| Crystal | Space group | Case | experiment | Functional | Remark | Result |
|---|---|---|---|---|---|---|
| B27 titanium monosilicide | - | (001)-oriented surface, 5.0 Å film | - | GGA-PBEsol | - | near-Fermi-level density of states (DOS, window half-width ≈ 0.2 eV) 1.217 states/eV per atom |
| Au$_{10}$SbAs | R32 | - | - | GGA-PBEsol | doubtful: the cell and its end members may not have kept one structure | energy of mixing ΔE$_{mix}$ (reference states: Au$_5$Sb and Au$_5$As, both in space group R32) 0.466 meV atom⁻¹ |
| Hf$_4$CN | Cmmm | - | - | SevenNet-0 (machine-learned potential) | - | E$_f$ -1.0 eV/atom |
| TiGeSi | Imm2 | (010)-oriented surface, 8.7 Å film | - | LDA | doubtful: it includes the strain energy of another functional's geometry | surface energy σ 1.9 J/m² |
| SnGe$_7$ | P3m1 | neutral Ge vacancy (site 5 of 7), 32-atom cell, Sn-rich | - | GGA-PBEsol | doubtful | defect formation enthalpy ΔH$_f$ 2.1 eV |
| KSbSe$_2$ | P2/c | - | - | GGA-PBE | - | electron band mass 0.39 mₑ |
| Mg2Pb | P-3m1 | (10-10) surface, 5.9 Å film | - | GGA-PBEsol | - | near-Fermi-level density of states (DOS, window half-width ≈ 0.2 eV) 0.345 states/eV per atom |
| HfSSe | P3m1 | P substituting for S, under +1.5% of biaxial strain in the (0001) plane, 1 in 9 | - | PBE+D3(BJ) | - | ΔE$_{sub}$ 2.5 eV |
| A7 antimony | - | neutral H at an interstitial site, 32-atom cell, from the pure elements | - | vdW-DF-C09 | doubtful: it includes the strain energy of another functional's geometry | defect formation enthalpy ΔH$_f$ 1.0 eV |
| HfZrTiN3 | C2 | C substituting for N (site 2 of 3), 1 in 15 | - | GGA-PBEsol | - | near-Fermi-level density of states (DOS, window half-width ≈ 0.4 eV) 0.366 states/eV per atom |
| ZnCdS$_2$ | P3m1 | (11$\bar{2}$0)-oriented surface, 3.9 Å film | - | GGA-PBEsol | - | E$_{vac}$ − E$_{VBM}$ 6.2 eV |
| AlInN$_2$ | P3m1 | (11$\bar{2}$0)-oriented surface, 5.0 Å film | Al0.5In0.5N (alloy, wurtzite, P63mc): optical gap 2.56 eV (film, sputtered on sapphire, degenerate n-type 10^20-10^21 cm-3, Burstein-Moss shifted) | GGA-PBEsol | - | computed energy gap 0.7 eV |
| tungsten | Im$\bar{3}$m | (111)-oriented surface, 3.6 Å film | W (Im-3m): mean surface energy 2.8 J/m² (crystal-vapor) | MACE-MPA-0 (machine-learned potential) | - | surface energy σ 3.8 J/m² |
| In2GaAl3P3As3 | Cm | (010) surface, 18.2 Å film | - | PET-OMAD-S (machine-learned potential) | - | surface energy σ 0.8 J/m² |
| ZnTe | P6422 | - | ZnTe (F-43m): density 5.51 g/cm³ (300 K) | GGA-PBEsol | - | unit-cell parameter a 4.266 Å; c-axis lattice parameter 9.575 Å; density 6.371 g/cm³; mean nearest-neighbour distance 2.664 Å; minimum distance between any two atoms 2.664 Å |
| rutile-type silica | - | (100)-oriented surface, 12.7 Å film | SiO2 (amorphous): electron affinity 0.9 eV (300 K, approximate) | PBE0@PBE | - | CBM depth below vacuum 3.1 eV |